ScNiRhAl in F-43m by r2SCAN → electrons per atom (filled shells, Al 3p) 2.4, band centre from the Fermi level (filled shells, Al 3p) -3.38 eV
Sc4GeSbTe2 in P2/m, monoclinic by r2SCAN → width of hyperbolic range 0.00 eV, mean interband ε2 from 800 to 2500 nm 6.5
FePd6Cu2 in C2/m by r2SCAN → mean Bader charge (Fe) 0.83 e, mean Bader charge (Pd) -0.21 e, mean Bader charge (Cu) 0.22 e
La2MnPt9 in P4/mmm by r2SCAN → electrons per atom (filled shells, Pt 5d) 9.0, band centre from the Fermi level (filled shells, Pt 5d) -2.96 eV
NaBr·H2O in Pmma, orthorhombic by r²SCAN+rVV10 → electron mass within layers 0.42 m_e, electron density of states mass 0.39 m_e, effective density of conduction states at 300 K 6.2e+18 per cm³, distance to the next conduction band 1.37 eV, hole mass 2.9 m_e, hole mass within layers 2.9 m_e
protactinium dicarbide in I4/mmm, tetragonal by r2SCAN → mean Bader charge (Pa) 2.19 e, mean Bader charge (C) -1.09 e
lanthanum niobium oxide (LaNb3O9) in P2_1/m, monoclinic by r2SCAN → electrons per atom (filled shells, O 2p) 4.8, band centre from the valence band top (filled shells, O 2p) -1.98 eV
KYbMo2O8 in Pbcn by r2SCAN → field gradient Vzz (K) 1.47 ×10²¹ V/m², field gradient's asymmetry (K) 0.29, quadrupole coupling size (K) 2.14 MHz, highest NQR line (K) 1.09 MHz, field gradient Vzz (Mo) -8.81 ×10²¹ V/m², field gradient's asymmetry (Mo) 0.40